First-principles data

Calculations on C14H6AgN7O3 (#8) with r2SCAN+rVV10 yield a pressure coefficient of the band gap dE_g/dP of -55.8 meV/GPa, a theoretical slope of E_g versus the natural logarithm of volume of 0.81 eV, a theoretical logarithmic volume derivative of the minimum direct bandgap of 0.83 eV and a bulk modulus −V(∂P/∂V) of 14.5 GPa.

With r2SCAN, we obtain for Ga2GeSe4 (Cccm) a pressure coefficient of the band gap dE_g/dP of 0.7 meV/GPa, a theoretical slope of E_g versus the natural logarithm of volume of -0.03 eV and a bulk modulus −V(∂P/∂V) of 39.6 GPa.

With r2SCAN, we obtain for BaCu2P2O8 (#2) a pressure coefficient of the band gap dE_g/dP of -27.5 meV/GPa, a theoretical slope of E_g versus the natural logarithm of volume of 1.52 eV, a theoretical logarithmic volume derivative of the minimum direct bandgap of 1.46 eV, a slope of ln(magnetic moment) vs. ln(volume) of 0.02 and a bulk modulus −V(∂P/∂V) of 55.3 GPa.

Calculations on Sr2YSbO6 (P21/c) with r2SCAN yield a pressure coefficient of the band gap dE_g/dP of 68.2 meV/GPa, a theoretical slope of E_g versus the natural logarithm of volume of -9.91 eV, a theoretical logarithmic volume derivative of the minimum direct bandgap of -9.87 eV and a bulk modulus −V(∂P/∂V) of 145 GPa.